Simulation summary

crystal, system, method, remark, "adsorption energy for molecular (undissociated) adsorption, negative if favourable [eV]"
"methylated amorphous SiO2 (a model of SiOCH), with 2.8 Si-CH3 and 1.4 OH per nm²", "tris(tert-butoxy)(hydroxy)silane adsorbed, 1.45 nm² cell", optB88-vdW//r2SCAN+rVV10, not checked against measurements; one patch of a glass that a learned potential made; the slab may have a lower form, -1.37